According to r²SCAN, GeO2 in I4/m has a total magnetic moment per atom of 0.00 μ_B/atom.
At the r2SCAN+rVV10 level, SiAs2Se5 in P21/c shows a total magnetic moment per atom of 0.00 μ_B/atom.
According to r²SCAN, BaMg3O4 in P4/nmm has a mean atomic volume of 12.6 Å3/atom.
At the r2SCAN+U+rVV10 level, TiCO3 in P21 shows a total magnetic moment per atom of 0.00 μ_B/atom.